Simulation summary

According to scalar-relativistic r2SCAN, an isolated pair of neutral H and Se atoms (lowest electronic state found, spin-unrestricted) has a number of unpaired electrons (n_α − n_β) at r = 0.6 Å of 1, a number of unpaired electrons (n_α − n_β) at r = 0.7 Å of 1, a number of unpaired electrons (n_α − n_β) at r = 0.8 Å of 1, a number of unpaired electrons (n_α − n_β) at r = 0.9 Å of 1, a number of unpaired electrons (n_α − n_β) at r = 1 Å of 1 and a number of unpaired electrons (n_α − n_β) at r = 1.1 Å of 1.